* 6H-perovskite Ba3CaRu2O9, neutral O vacancy defect (VO) (next to 2 Ru), 30-atom cell, from the pure elements: r2SCAN+D3(BJ)-ATM (remark: not the ground state; doubtful: the cells may be in different spin or electronic states, so their differences needn't come from the stated change) formation enthalpy 3.39 eV
* RuZn2Si, (10-10) thin film, about 10 Å thick (on the ordered crystal's own axes), with Fe for the outermost Ru: r²SCAN (remark: doubtful) E_vac − E_F 4.01 eV
* Mg2TiO4 (P4122), V substituting for Mg (6-fold site), 1 in 8: HSE06 energy of substitution 0.49 eV
* SrY4Se5 (R-3m), neutral Se vacancy defect (VSe) (site 1 of 3), 30-atom cell: TM mean density of states in a window of roughly ±0.4 eV centred on E_F 0.451 states/eV per atom
* Zr3In2Al (P4/mmm): PBEsol B_0 106 GPa
* α-Y2Si2O7, neutral O vacancy defect (VO) (site 2 of 14), 44-atom cell, from the pure elements: r²SCAN formation enthalpy 5.91 eV
* CaMg5Cu2 (Immm): r2SCAN+rVV10 V/N 21.3 Å³/atom
* HgZn2S3 (P3m1), (11-20) surface, 9.7 Å film: r2SCAN+SOC (remark: doubtful: it includes the strain energy of another functional's geometry) surface energy σ 0.36 J/m²
* Ta2W2MoS10 (Cm), 2D sheet, 2 layers: r2SCAN+D3(BJ) (remark: doubtful) E_vac − E_F 5.73 eV
* (001) Au4Cu4Ge surface (I4/mmm), 7.5 Å film: HISS (remark: doubtful) E_vac − E_F 4.87 eV
* (100) CoPt4Ni4 surface (I4/mmm), 4.0 Å film: HSE06 calculated band gap 0.00 eV
* CuC3NH4I (P-1), 2D sheet, 1 layer: HISS calculated band gap 2.30 eV
* (100) Cs2MgCl4 surface (I4/mmm), 7.6 Å film: LDA surface energy σ 0.33 J/m²
* (10-10) Mn5Si surface (P-62m), 14.7 Å film: PBEsol (remark: doubtful) net spin moment 0.03 μ_B/atom
* LaScAl2 (Fm-3m), neutral La vacancy, 32-atom cell: SCAN+rVV10 mean density of states in a window of roughly ±0.4 eV centred on E_F 0.608 states/eV per atom
* In3Ti2SnO6 (C2/m): r²SCAN mean separation ⟨d⟩ between tin and its 2 closest neighbors 2.255 angstrom, mean separation ⟨d⟩ between titanium and its 2 closest neighbors 1.976 angstrom
* Ti3Te (Pm-3n): optB88-vdW mean density of states in a window of roughly ±0.4 eV centred on E_F 1.400 states/eV per atom
* (001) InTeS surface (Cmcm), 14.2 Å film: HSE06 E_vac − E_F 5.03 eV
* (010) IrCoNiAl3 surface (Amm2), 6.2 Å film: HSE06 net spin moment 0.24 μ_B/atom
* CdZn6O7 (C2): r²SCAN E_form -1.55 eV atom⁻¹
* (110) MgAg8Sn2 surface (C2/m), 11.8 Å film: r2SCAN+rVV10 (remark: doubtful: it includes the strain energy of another functional's geometry) surface energy σ 1.20 J/m²
* HfTiNi2Cu2Ga2 (P-4m2), neutral Ga-on-Ti antisite, 32-atom cell: SG4 mean density of states in a window of roughly ±0.4 eV centred on E_F 0.474 states/eV per atom
* Ba8Au2P (C2/m): PBEsol V/N 46.6 Å³/atom
* YSc2AlN4 (R-3m), neutral Al-on-Y antisite, 32-atom cell, from the pure elements: MACE-MPA-0 (machine-learned potential) formation enthalpy 1.46 eV
* CsK2CoO2 (I4/mmm): r²SCAN calculated widest band gap in the vicinity of the Fermi level 1.169 eV, calculated energy gap between occupied and unoccupied states 1.169 eV
* RbTlIn2I4 (P2/m): PET-MAD-S 1.6 (machine-learned potential) B_0 14 GPa
* Ni4Te3SO4 (I4mm): PBEsol+DMFT maximum PM-phase persistent d-shell moment 1.858 Bohr magnetons, maximum short-time (τ = 0) d-shell moment 1.923 Bohr magnetons
* (11-20) Pt3Ni surface (R-3m), 6.8 Å film: HSE06 (remark: doubtful) mean density of states in a window of roughly ±0.2 eV centred on E_F 0.403 states/eV per atom
* MnC2O6 (R-3), sheet, 1 layer: MS-B86bl largest on-site spin moment 2.803 Bohr magnetons
* TaW5Mo3 (P-1), Hf substituting for Ta, 1 in 4: r2SCAN+SOC (remark: doubtful: it includes the strain energy of another functional's geometry) energy of substitution 0.38 eV
* (001) PdIn surface (P213), 7.8 Å film: HSE06 (remark: doubtful: it includes the strain energy of another functional's geometry) surface energy σ 0.95 J/m²
* (110) Hf5Ru4In surface (P4/mmm), 9.0 Å film: SCAN+rVV10 mean density of states in a window of roughly ±0.2 eV centred on E_F 0.626 states/eV per atom